First-principles data

Formula	Space group	System	Method	Remark	Result
ZnInGaO4	R3m	Na on Ga's site	DD-RSH-CAM	the host's gap may be too wide	trap level Et − Ev (0/1-) 1.81 eV; trap depth Ec − Et (0/1-) 2.68 eV
Fe 6-mer on Si(111) with a complete CH3 termination of one CH3 on every top Si atom	-	lowest form found, unreacted with the surface	PBEsol	the same calculation in r2SCAN+rVV10 missed its lab check; may include a change of the surface itself; an atom lies within the surface; the lowest form lies wholly beneath the top layer; rests on an intact structure that is metastable against reacting with the surface; its magnetic state differs between methods	cluster binding energy per atom vs. separated adatoms on the surface (positive = bound) 0.79 eV; binding energy of one atom to the rest of the adsorbed cluster, relative to an isolated adatom (positive if bound) 1.48 eV; excess energy per atom relative to the bulk metal 0.52 eV; binding energy per atom relative to free atoms (positive = bound) 5.13 eV; binding energy relative to separate adsorbed clusters of 4 and 2 atoms (positive if bound) 2.46 eV; binding energy relative to separate adsorbed clusters of 3 and 3 atoms (positive if bound) 2.87 eV
second intermediate in the aqueous cleavage of the Si-Si bond of SiH2-Si on an edge of a ten-atom cage cut from silicon and capped with H, as on a (100) face (a cluster model of silicon) by F⁻ with NH4⁺	-	3 further explicit waters, etchant at 1 mol/L, its parts already together, associative path; at this point: with the bond broken and a new group on the center	ωB97M-V/SMD//B3LYP-D4	-	Wiberg bond order (WBO) of the silicon–silicon bond to the leaving group 0.05; IAO net charge q(Si) of the central atom 0.88 e; q_IAO(leaving Si) -0.33 e; bond order (Wiberg) of the new Si–F linkage 0.56
MgO	Fm-3m	Li on Mg's site, charge +1, spin 1, about Cs symmetry, nucleus: O with 5 Mg at 2.07 to 2.11 Å and 1 Li at 2.09 Å, 2.97 Å from the atom with the most spin	r2SCAN on HSE06 geometries	HSE06, which gave the structure, may spread the hole too far; in a test radical the isotropic part was over 25% off the all-electron value	isotropic ¹⁷O hyperfine constant A_iso -4.82 MHz; A_dip(¹⁷O) (A∥ = A_iso + 2A_dip) -4.72 MHz
SiH3N(CH2)(CH3) + NH3 abstraction channel of the gas-phase SiH3N(CH3)2 + NH2 reaction	-	-	CCSD(T)//ωB97X-D3(BJ)	-	reaction enthalpy ΔHr (298 K) -63.1 kJ/mol
a-ZrO2 on a-Al2O3	-	Zr atom (bonded to 6 O at 2.02 to 2.24 Å; 2.1 Å from the defect's centre; 0.8 Å into the amorphous ZrO2 from the interface) at an O vacancy (charge +2; 1.9 Å into the amorphous ZrO2 from the interface) in a stack	PBEsol ΔSCF on HSE06 geometries	atoms' shifts narrowly missed their lab check; one small model of the interface; includes a wider rearrangement of the stack; atoms move off their sites; the defect has rebonded away from its first site	Zr 3d core-level shift relative to the same atom in the defect-free structure 0.57 eV; initial-state Zr 3d binding energy shift relative to the same atom in the defect-free structure 0.58 eV; final-state term of ΔEB(Zr 3d) relative to the same atom in the defect-free model -0.01 eV
amorphous indium-zinc oxide (1:1 In:Zn)	-	O atom (neighbours Zn at 1.91 Å (which has 4 O), Zn at 2.00 Å (4 O), Zn at 2.01 Å (4 O), In at 2.13 Å (4 O); 2.89 Å from the defect) at an O vacancy (charge 0; the missing O was bonded to 1 In and 2 Zn; nearest metals Zn at 1.4 Å, Zn at 1.7 Å, In at 1.9 Å, Zn at 3.4 Å and Zn at 3.5 Å)	r2SCAN	such values missed their lab check; a learned potential made the glass	NQCC C_Q for ¹⁷O -1.61 MHz; electric-field-gradient (EFG) asymmetry η 0.42
dissociation of adsorbed H2 into 2 adsorbed H on Al-terminated Al3Ti(110) precovered with Cl at 11.4 atoms/nm²	-	1.4 nm² cell	r2SCAN+rVV10//rev-vdW-DF2	not checked against measurements; the surface itself rearranges; an adsorbed state may be short-lived; the layer rearranges into a lower form than its reference; the layer has a lower arrangement that the search missed; may include a further rebuilding of the surface	reaction energy relative to isolated adsorbed species, without coadsorbate interactions -0.68 eV